According to HSE, SnSi2Se6 (C2/c) has an E<sub>f</sub> of -0.42 eV atom⁻¹.